DFT results

HSE06+D3(BJ) gives ZrTiTe4 (zirconium titanium telluride) (No. 12) (uniaxial strain ε = +2.4% along [100]) a calculated bandgap energy of 0.00 eV.